Computed values

Task: estimate the r2SCAN result for Ag3AlMg2 in Cmcm.
Answer: N(E_F) 0.27 per eV per atom